Calculations on Ba2P7Cl [P21/m] with HSE yield a formation enthalpy of -0.9 eV atom⁻¹.

With r²SCAN, we obtain for tau-MnAl a formation enthalpy of -0.3 eV atom⁻¹. Measurements on MnAl (phase not stated) find a formation enthalpy of -43.4 kJ/mol, or -0.225 eV/atom.

With r²SCAN, we obtain for Sc2Ge3 [Immm] a formation enthalpy of -0.7 eV atom⁻¹.

With r²SCAN, we obtain for MgTi3Co4 [Im-3m] a formation enthalpy of -0.3 eV atom⁻¹.

Calculations on Ca2Pd2Ga [C2/c] with r²SCAN yield a formation enthalpy of -0.8 eV atom⁻¹.

With HSE06+D3, we obtain for In2TiF6 [P-3m1] a formation enthalpy of -2.7 eV atom⁻¹.

With r²SCAN, we obtain for shandite-type Pd3Tl2S2 a formation enthalpy of -0.4 eV atom⁻¹.

Calculations on CuIn2Se4 [I-4] with r2SCAN+rVV10 yield a formation enthalpy of -0.5 eV atom⁻¹.

With r²SCAN, we obtain for Zn5In2S8 [I-4m2] a formation enthalpy of -0.9 eV atom⁻¹.

Calculations on ordered ZnSe0.75S0.25 [I-42m] with r2SCAN+rVV10 yield a formation enthalpy of -0.9 eV atom⁻¹.

With r²SCAN, we obtain for CdSc2O2 [I4/mmm] a formation enthalpy of -2.5 eV atom⁻¹.

Calculations on Ba3Nb2O7 [I4/mmm] with HSE yield a formation enthalpy of -2.9 eV atom⁻¹.